* the gas-phase dissociative ionization e⁻ + Co(CO)(NO)(NMe3) → Co(CO)(NO)⁺ + NMe3 + 2 e⁻: ωB97M-V//ωB97X-D3(BJ) (remark: not checked against measurements; spin-contaminated) thermochemical threshold energy at 0 K 8.44 eV
* Cr(CO)$_{2}$⁻ formation from gaseous Cr(C$_{6}$H$_{6}$)(CO)$_{2}$ by electron-induced dipolar dissociation with loss of C$_{6}$H$_{6}$⁺: PBE0-D3(BJ)//ωB97X-D3(BJ) (remark: not checked against measurements; a ground state's spin is unsure) thermochemical threshold energy at 0 K 10.24 eV
* the gas-phase ion-pair formation e⁻ + AsMe2(OtBu) → AsMe(OtBu)⁺ + CH3⁻ + e⁻: B2GP-PLYP-D3(BJ)//ωB97X-D3(BJ) (remark: not checked against measurements) thermochemical threshold energy at 0 K 9.61 eV
* electron-impact appearance of Cl⁺ from gaseous WOCl$_{4}$(py), with neutral WOCl$_{3}$(py) and 2 e⁻ as co-products, py: pyridine: ωB97M-V//ωB97X-D3(BJ) (remark: not checked against measurements) thermochemical threshold energy at 0 K 15.27 eV
* gas-phase dissociative ionization e⁻ + La(OH)(OEt)2 → La(OEt)2 + OH⁺ + 2 e⁻: B2GP-PLYP-D3(BJ)//ωB97X-D3(BJ) (remark: not checked against measurements) thermochemical threshold energy at 0 K 18.02 eV
* gas-phase dissociative ionization e⁻ + Sc(tBu)Cl2 → Sc(tBu)Cl + Cl⁺ + 2 e⁻: r2SCAN-D4//ωB97X-D3(BJ) (remark: not checked against measurements) thermochemical threshold energy at 0 K 18.42 eV
* gas-phase ion-pair formation e⁻ + Mg(SiMe3)2 → Mg(SiMe3)⁺ + SiMe3⁻ + e⁻: ωB97M-V//ωB97X-D3(BJ) (remark: not checked against measurements) thermochemical threshold energy at 0 K 7.08 eV
* gas-phase ion-pair formation e⁻ + CoCp(PF3) → CoCp⁺ + PF3⁻ + e⁻: r2SCAN-D4//ωB97X-D3(BJ) (remark: not checked against measurements) thermochemical threshold energy at 0 K 9.20 eV
* the gas-phase ion-pair formation e⁻ + GaMe2(hmds) → GaMe2⁺ + hmds⁻ + e⁻, hmds: bis(trimethylsilyl)amido: ωB97M-V//ωB97X-D3(BJ) (remark: not checked against measurements) thermochemical threshold energy at 0 K 7.43 eV
* gas-phase dissociative ionization e⁻ + Mg(SiMe3)2 → Mg(SiMe3)⁺ + SiMe3 + 2 e⁻: ωB97M-V//ωB97X-D3(BJ) (remark: not checked against measurements) thermochemical threshold energy at 0 K 8.00 eV
* gas-phase dissociative ionization e⁻ + MnCp(CO)(N2) → MnCp(N2) + CO⁺ + 2 e⁻: PBE0-D3(BJ)//ωB97X-D3(BJ) (remark: not checked against measurements; a ground state's spin is unsure) thermochemical threshold energy at 0 K 15.02 eV
* gas-phase dissociative electron attachment e⁻ + GaF3(OMe2) → GaF2(OMe2)⁻ (as loosely held pieces) + F: CCSD(T)//ωB97X-D3(BJ) (remark: not checked against measurements) thermochemical threshold energy at 0 K 3.36 eV